DFT results

formula	case	theory	remark	lattice contribution to the thermal conductivity at 300 K with 1 × 10¹⁷ defects per cm³ [W/m·K]	phononic thermal conductivity at 300 K with 1 × 10¹⁸ defects per cubic centimeter [W/m·K]	phonon contribution to the thermal conductivity at 300 K with 1 × 10¹⁹ defects per cm³ [W/m·K]	κL at 300 K with 1 × 10²⁰ defects/cm³ [W/m·K]
4H-SiC	cobalt substituting for carbon, 4H crystal, defect of charge -1, Co shifted off the k-type C site as in a vacancy-interstitial complex, carrier-phonon scattering omitted, orientation-averaged	HSE06 (partly with r²SCAN force constants) + T-matrix and Boltzmann transport	the same calculation in r2SCAN missed its lab check on dopants that give free carriers; the defect's scattering is probably a little low; from a small supercell, whose images affect the defect strongly	468	441	324	154